First-principles data

[r2SCAN ΔSCF on r2SCAN+rVV10 geometries] bare zinc-blende ZnS(110), C atom (bonded to 2 O and C) of intact adsorbed acetic acid, 0.82 nm⁻² coverage (remark: not checked against measurements): C 1s BE shift due to initial-state effects (ref. C bound to 2 O and C in AcOH vapour) = 1.54 eV
[RPBE//r2SCAN+rVV10] MgF2(110), ligand transfer F* + AlCl2(CH3) → Cl* + AlFCl(CH3), which hands Cl to a top Mg atom (originally bonded to 5 F), simulation cell with a 1.58 nm² cross-section parallel to the surface (remark: not checked against measurements; the ligand ends on another atom): ΔE_r from isolated reactants to desorbed products = 0.30 eV
[PBEsol on rescaled r2SCAN geometries] copper (space group Fm-3m, No. 225), Ge_Cu + O_i defect complex, 108-site cell, 1.87 Å separation, no common host neighbours, O with 5 Cu neighbours (remark: not checked against measurements): E_bind (> 0 attractive, < 0 repulsive) = -0.063 eV
[r2SCAN+rVV10] α-cristobalite SiO2(101) with 4.9 Q3 silanols (single Si-OH) per nm², reaction O-AlMeCl* + OH → O-AlMe(OH)* + Cl (ligand's substitution by a radical; following O-H* + AlMe2Cl → O-AlMeCl* + CH4; the grafted Al is bonded to one O and one OH of the surface), cell cross-section 1.63 nm² parallel to the surface (remark: not checked against measurements): reaction energy after desorption of the gaseous product, relative to the separated reactants = -0.51 eV, E(adsorbed products) − E(separated reactants), before desorption = -1.05 eV, product desorption energy = 0.55 eV
[r2SCAN on HSE06 geometries] cubic diindium trioxide, Ga incorporated on the In sublattice next to N incorporated on the O sublattice, charge +2, spin 1/2, on the In site with 6 O at a mean 2.19 Å, about C1 symmetry, nucleus: In with 5 O at 2.16 to 2.18 Å and 1 N at 2.54 Å, 2.54 Å from the atom with the most spin: C_Q(¹¹⁵In) = 157 MHz, spin-up minus spin-down electron count in the atom's Voronoi cell = -0.003 electrons
[HSE06] sinoite (disilicon dinitride oxide), B incorporated on the Si sublattice next to C incorporated on the N sublattice, ground-state configuration in each charge state (remark: not checked against measurements): relaxation volume ΔV_rel of the -1 charge state, Fermi energy at the valence band edge = -1.7 Å³, charge-state -1 relaxation volume, Fermi level pinned to the conduction band edge = -11.0 Å³
[HSE06 ΔSCF on r2SCAN geometries] zinc-blende GaP (space group F-43m), Tc on Ga's site, charge 0, atom: P with 1 Tc at 2.29 Å and 3 Ga at 2.38 Å, 2.3 Å from the defect (remark: such values missed their lab check, which had only other elements; one k-point can split like atoms by about 0.3 eV): E_B(P 2p) − E_B(P 2p, perfect crystal) = 0.00 eV
[r2SCAN with HSE06 band edges] ordered Ga0.25Al0.75P (space group P-43m, No. 215), Ge incorporated on the Al sublattice, ordered alloy, at the chemical-potential limit that minimizes the defect formation energy, μ_Ge = 0 eV and μ_Al = -1.45 eV referenced to the elements (remark: not checked against measurements): formation energy (charge +1, Fermi level at VBM) = -1.17 eV, ΔH_f (E_F = E_VBM + E_g/2) = -0.01 eV
[r2SCAN+rVV10] ferroelectric o-phase (Pca21) Hf0.5Zr0.5O2 (111) layer between two grounded Ru (0001) contacts, 6 cation planes thick, ordered alloy, hcp Ru strained to fit the film, abrupt single-domain model, polarization counted from cubic fluorite, with Pt in place of the metal of the electrode's first plane at its top interface, polarized toward the top interface, at the interface that the polarization points away from (remark: not checked against measurements): N_contacts/A for O(film)–Ru(electrode) = 11.0 per nm², shortest contact distance between film O and electrode Ru atoms = 1.98 Å, interatomic distance averaged over O(film)···Ru(electrode) contacts = 2.19 Å, N_contacts/A for Zr(film)–Ru(electrode) = 17.7 per nm², shortest contact distance between film Zr and electrode Ru atoms = 2.98 Å, interatomic distance averaged over Zr(film)···Ru(electrode) contacts = 3.45 Å
[DD-r2SCAN] rutile tin(IV) oxide, vanadium incorporated on the Sn sublattice, ground-state configuration in each charge state (remark: the supercell may bias an open shell's anisotropy; not checked against measurements): gradient of formation energy against tensile biaxial strain, (001) plane, charge -1, p-type limit (E_F at VBM) = 30 meV/%, slope of defect formation energy vs. tensile strain, uniaxial stress along [100], charge -1, Fermi level at the valence band edge = 6 meV/%
[PBEsol] B migration along a Σ3 [1-10](112) symmetric tilt boundary of bcc-W (remark: the same calculation in r2SCAN missed its lab check): segregation energy referenced to the solute's lowest-energy site in bulk W (negative values favor segregation) = -1.64 eV
[rev-vdW-DF2] SiH3SiH2 on N(CH3)2/Mo(321) at a precoverage of 3.6 N(CH3)2/nm², 1.11 nm² of surface per periodic cell (remark: this method missed its lab check on clean surfaces; an adsorbed state may be short-lived): formation energy (reference species: SiH4(g), H2(g)) = -0.81 eV
[r2SCAN] non-crystalline In-Ga oxide of metal composition In:Ga = 1:5, Ga atom (bonded to 4 O; 2.66 Å from the defect) at an O vacancy holding two H (charge +2; as one H on metal and a hydroxyl; the missing O was bonded to 1 In and 2 Ga; nearest metals Ga at 1.8 Å, Ga at 1.9 Å, In at 2.3 Å, Ga at 3.1 Å and Ga at 3.3 Å) (remark: such values missed their lab check; a learned potential made the glass; the sign means little, as η is near 1): C_Q(⁷¹Ga) = 12.3 MHz, asymmetry parameter of the nuclear quadrupole interaction = 1
[r2SCAN on r2SCAN+rVV10 geometries] distorted, bare (100) slab of cubic TaN, C atom (bonded to 3 H and Pt; C-Pt 2.03 Å) of intact adsorbed Pt(MeCp)Me3, 0.65 nm⁻² coverage (remark: the thin slab distorts; the surface is metastable, as it has a lower form; partly dissociated, with a bond stretched by over 18%): atoms-in-molecules (AIM) charge on C in the ground state = -0.16 e, final-state partial charge on C from Bader analysis, including the charge of the core hole = -1.05 e, Bader electron gain ΔN of the adsorbate in response to core ionization (overestimates the transferred charge) = 0.48
[HSE06] monoclinic gallium sesquioxide, Ti incorporated on the Ga sublattice next to a Ga vacancy, charge +1, spin 1/2, on the Ga site with 4 O at a mean 1.84 Å and the Ga site with 4 O at a mean 1.84 Å, about C2 symmetry, nucleus: O with 4 Ga at 1.88 to 2.09 Å, 2.79 Å from the atom with the most spin, mean of 2 alike (remark: the ground state is unsure; may be spin-contaminated): p-orbital spin population in the atom's PAW sphere = 0.018 electrons
[DD-PBE0 on HSE06 geometries] m-zirconium(IV) oxide, La incorporated on the Zr sublattice next to Sc incorporated on the Zr sublattice, charge -1, spin 1/2, about C1 symmetry, nucleus: La with 7 O at 2.25 to 2.48 Å, part of the defect, 2.37 Å from the atom with the most spin (remark: this charge is never the stable one): spin-up minus spin-down electron count in the atom's Voronoi cell = 0.023 electrons
[r2SCAN+rVV10] H-terminated Si0.5Ge0.5(100)-(2×1) with one H per dimer atom, etch step (*Si)2(*SiH)Ge(OH) + H2O(g) + H2O(g) → (*Si)2Ge(OH)2 + *SiH2 + H2O(g) (H2O breaking the Ge-Si dimer bond, with a second H2O as the proton's relay), Ge site with initial bond lengths Ge-O 1.81 Å and Ge-Si 2.40, 2.41, 2.46 Å, breaking the 2.46 Å bond, 1.22 nm² cell (remark: one random arrangement of the alloy): vibrational zero-point term in the energy of co-adsorption of both unreacted molecules = 0.20 eV, zero-point energy correction to the reaction energy from separated reactants to separated products = 0.00 eV
[DD-PBE0 on HSE06 geometries] baddeleyite-type hafnium(IV) oxide, Sr incorporated on the Hf sublattice next to a H interstitial defect, charge 0, spin 1/2, about C1 symmetry, nucleus: Hf with 7 O at 2.04 to 2.23 Å, 3.06 Å from the atom with the most spin (remark: this charge is never the stable one; the isotropic part lacks core polarization): Hf-177 isotropic HFCC = -6.80 MHz, dipolar ¹⁷⁷Hf hyperfine coupling constant T (A∥ = a_iso + 2T) = -0.30 MHz
[r2SCAN+rVV10] polar orthorhombic (Pca21) Hf0.5Zr0.5O2 with Ce on 12.5% of the cation sites, clamped to the polar phase's (111) plane at -2% biaxial strain, in its own lowest orientation, one quasi-random Hf14Zr14Ce4O64 cell (remark: not checked against measurements): min(a_pc, b_pc, c_pc) = 5.073 Å, pseudocubic lattice parameter b_pc, with a_pc ≤ b_pc ≤ c_pc = 5.096 Å, longest pseudocubic lattice constant = 5.236 Å
[TASK] C on Si's site near the interface of nitrided SiO2 on the polar faces of 4H-SiC, 3.2 Å into the 4H-SiC from interface 1, the Si face, (0001), of 4H-SiC against nitrided SiO2 (remark: one site in one model; shallow levels aren't counted): favored charge state with the Fermi energy at the 4H-SiC VBM = 1 e, q at E_F = E_CBM (4H-SiC) = -1 e
[HSE06] rutile germanium(IV) oxide (space group P4_2/mnm, No. 136), As incorporated on the Ge sublattice next to a Ge vacancy, charge -2, spin 1/2, about C1 symmetry, nucleus: O with 2 Ge at 1.77 Å, 2.78 Å from the atom with the most spin (remark: the sign means little, as η is near 1): C_Q(¹⁷O) = -7.01 MHz, nuclear quadrupole coupling asymmetry η = 0.90
[r2SCAN+rVV10] otherwise H-terminated Ge(110), reaction PCl3(g) → PCl2* + Cl* (dissociative adsorption) at two bonded surface atoms (bare Ge and bare Ge), cell cross-section 1.36 nm² parallel to the surface: transition-state interatomic distance of the P–Ge bond made in the reaction = 2.89 Å, transition-state interatomic distance of the Cl–Ge bond made in the reaction = 2.34 Å, d(P–Cl) at the TS (bond cleaved) = 2.53 Å, lower-bound estimate of the transition structure's imaginary frequency = 154 1/cm
[r2SCAN+rVV10] (0001) surface of α-Al2O3, hydroxylated with 15.3 bridging OH per nm², reaction O-H* + BMe3 → O-BMe2* + CH4 (first ligand exchange), calculated in a cell of 1.37 square nanometers: top of the slab's occupied states referenced to vacuum before the step = -5.57 eV, E_LUMO − E_vac of the slab before reaction = -0.59 eV, energy of the slab's highest occupied state with respect to vacuum after reaction and desorption of any gaseous byproduct = -5.79 eV, energy of the slab's lowest unoccupied state relative to the vacuum level after reaction and removal of any gas-phase product = -0.73 eV
[r2SCAN] non-crystalline Ga-Zn oxide of metal composition Ga:Zn = 2:1, O atom (bonded to 3 Ga and 1 Zn; to 2 Ga and 1 Zn without the defect; 3.48 Å from the defect) at an O vacancy holding one H (charge -1; as H on metal; the missing O was bonded to 3 Ga; nearest metals Ga at 1.7 Å, Ga at 1.8 Å, Ga at 2.2 Å, Zn at 2.9 Å and Ga at 3.1 Å) (remark: not checked against measurements; a learned potential made the glass; metals trap two of the electrons; without the cell's charged background, about 0.2 eV higher per unit of positive charge; with the core hole its sign may differ): initial-state chemical shift of the O 1s binding energy from its mean in the defect-free film = 0.34 eV, initial-state O 1s core-level shift (CLS) from the same atom's binding energy in the pristine structure = -0.11 eV